DFT results

According to r²SCAN+rVV10, a ThNa2As2(0001) slab (P-3m1) has an ionisation energy of 2.62 eV.
At the HSE06 level, MgS (P42/mnm) shows a calculated direct gap Eg^dir of 4.51 eV.
At the r2SCAN level, Sn12CdTe10S3 (R3) shows a ρ of 5.96 g/cc, a decomposition energy (negative if stable) of 53 meV per atom and an E_coh per atom of 3.05 eV per atom.
According to PBEsol, the (0001) surface of Ga6ON5 (P3m1) has an E_surf of 0.39 J/m^2.
At the r²SCAN+rVV10 level, ZnCdSb4 (F222) shows an average volume per atom of 29.3 Å^3/atom.
At the perturbation theory (r²SCAN) level, Pb2TeSe (R-3m) (temperature: 900, bands: hse06, carriers: electrons, doping: 19) shows an ε∞ (AMSET input) of 20.3.
At the r2SCAN level, Ti2BS (P63/mmc) shows an average volume per atom of 13.3 Å^3/atom.
According to r²SCAN+rVV10, Li2Ti3Fe2Co2Ge3 (Imm2) has an incompressibility of 175 GPa.
According to Boltzmann equation in r²SCAN+rVV10, Pb2P2Se6 (R-3) (temperature: 300) has an average lattice thermal conductivity at 300 K from the Boltzmann transport equation with r2SCAN of 0.76 W m⁻¹ K⁻¹, a minimum principal component of κph(300 K) from the BTE at the r²SCAN level of 0.45 W m⁻¹ K⁻¹, a κL anisotropy (max/min) at 300 K from the r²SCAN phonon BTE of 1.99, a mean phonon Γ/ω at 300 K (r2SCAN BTE) of 3.55 % and a ratio of coherence conductivity κc to total lattice thermal conductivity κL at 300 K (BTE with the r2SCAN functional) of 13.21 %.
At the r2SCAN level, WSrSiN4 (P63) shows an incompressibility of 86 GPa.
According to r²SCAN+rVV10, ThPt2Se4 (Cc) has an elastic shear modulus of 21 GPa and a tensile modulus of 55 GPa.
According to HSE06 with independent particles, AlIrSi6 (R-3) (wavelength: 193) has an optical absorption coefficient at 193 nm (HSE06 bands) of 190.20 per μm and an electronic contribution to the relative permittivity from HSE06 bands at the independent-particle level of 18.93.